Formula	Symmetry	Functional	Result
FeAl₆	#63	r2SCAN	single-crystal elastic constant C11 264 GPa; single-crystal elastic constant C12 51.2 GPa; single-crystal elastic constant C13 66.4 GPa; single-crystal elastic constant C22 214 GPa; single-crystal elastic constant C23 90.4 GPa; single-crystal elastic constant C33 177 GPa
barium divanadate (Ba₂V₂O₇)	#2	r2SCAN	single-crystal elastic constant C24 5.4 GPa; single-crystal elastic constant C25 5.2 GPa; single-crystal elastic constant C26 1.0 GPa; single-crystal elastic constant C34 7.3 GPa; single-crystal elastic constant C35 13.0 GPa; single-crystal elastic constant C36 -1.4 GPa